Calculated properties

ZrGe₂ (Cmcm) by DFT-r2SCAN => thermal expansion at 300 K (a) 11.6 ppm/K, thermal expansion at 300 K (b) 7.5 ppm/K, thermal expansion at 300 K (c) 11.2 ppm/K
Sb2O(SO4)(TeO3) (P-1), electrons by r²SCAN+SOC => Seebeck coefficient at 600 K (doping 1e+18 per cm³) -724 μV/K, Seebeck coefficient at 600 K (doping 1e+19 per cm³) -526 μV/K, Seebeck coefficient at 600 K (doping 1e+20 per cm³) -328 μV/K, Seebeck coefficient at 600 K (doping 1e+21 per cm³) -133 μV/K